First-principles data

formula	symmetry	case	method	surface energy γ [J/m²]
CoVSi(013)	Pnma	-	r2SCAN meta-GGA	2.67
AuKCs2Ge4(110)	Pmmn	-	r2SCAN meta-GGA	0.21
Fe5SiB2(110)	I4/mcm	-	r2SCAN meta-GGA	2.43
CrZr3P8O28(001)	P1	-	r2SCAN meta-GGA	0.84
GdNaI4(120)	P2/c	-	r2SCAN meta-GGA	0.15
AuZr2Sb3(111)	P-4m2	-	r2SCAN meta-GGA	0.90
Nb6Sr7O21(0001)	R-3	-	r2SCAN+rVV10	0.96
ordered Ba0.8Sr0.2ZrO3(01-18)	R-3m	-	r2SCAN meta-GGA	1.26
SbPO2F6(101)	P-1	-	r2SCAN+rVV10	0.11
CuRh3La2(12-32)	R-3m	-	r2SCAN meta-GGA	1.34
Ga2Mn(212)	P-1	-	r2SCAN meta-GGA	1.00
PtPdMo3N(110)	P213	-	r2SCAN meta-GGA	2.70
Ag8InGa7O16	R-3m	(01-15) surface	r2SCAN meta-GGA	1.11
InRhLi2(110)	F-43m	-	r2SCAN meta-GGA	1.03
Co3Mg2Si(0001)	R-3m	-	r2SCAN meta-GGA	1.79
In2Sc2N(10-14)	R-3m	-	r2SCAN+rVV10	1.10